Q: What does DFT-PBEsol give for orthorhombic Mn3AuZn2 (space group Cmmm, orthorhombic) (-0.8% [001] uniaxial strain)?
A: The longest distance from Au to its first shell of neighbours is 2.744 Å and the mean transverse strain is 0.416 %.

Q: What does DFT-PBEsol give for monoclinic ZrMnAu (space group C2/m, monoclinic) ((010)-plane biaxial strain: -1%)?
A: The longest distance from Au to its first shell of neighbours is 3.106 Å and the strain normal to the (010) plane is 1.660 %.